DFT results

We ran HSE06 hybrid DFT on BaY2O4 (barium yttrium oxide) (Pnma) and found that its theoretical least direct gap is 4.84 eV and its theoretical band gap with spin-orbit coupling is 4.84 eV.
We ran r2SCAN meta-GGA on Sr2GeAsN (P21/m) and found that its theoretical least direct gap is 0.89 eV.
We ran HSE06 hybrid DFT on Li(XeF2)3(AsF6) (P21) and found that its theoretical least direct gap is 4.96 eV, its theoretical band gap with spin-orbit coupling is 4.70 eV and its theoretical least direct gap with spin-orbit coupling is 4.70 eV.
When LaCr(PO4)2 (P-3) is calculated with HSE06 hybrid DFT, the theoretical least direct gap is 5.46 eV.
When K3Zn2NiF9 (P-3m1) is calculated with r2SCAN+U, the theoretical least direct gap is 4.86 eV.
When KGaSe2 (C2/c) is calculated with HSE06 hybrid DFT, the theoretical least direct gap is 2.96 eV and the theoretical band gap with spin-orbit coupling is 2.95 eV.
We ran HSE06 hybrid DFT on CdP4O11 (P-1) and found that its theoretical least direct gap is 6.47 eV and its theoretical band gap with spin-orbit coupling is 6.47 eV.
We ran HSE06 hybrid DFT on Cs2NaScP2 (Ibam) and found that its theoretical least direct gap is 2.32 eV and its theoretical band gap with spin-orbit coupling is 1.92 eV.